DFT results

compound  space group  case  functional  remark  m_loc(As), q = 0, PAW-sphere projection [μB]  m_loc(As), q = -2, PAW-sphere projection [μB]  m_loc(As), q = -4, PAW-sphere projection [μB]
CaF2  Fm-3m  As on Ca's site  r2SCAN  this charge state isn't settled  0.49  0.40  0.40